HSE06 gives the complex formed by fluorine replacing oxygen and aluminum replacing tin in tetragonal rutile SnO$_2$ (charge +1, spin 1/2, about Cs symmetry, nucleus: Sn with 6 O at 2.02 to 2.24 Å, 2.24 Å from the atom with the most spin) (remark: the isotropic part lacks core polarization) an isotropic ¹¹⁹Sn hyperfine coupling constant A$_{iso}$ of 84.5 MHz and an axial component b of the tin-119 hyperfine tensor (A∥ = A$_{iso}$ + 2b) of 4.62 MHz.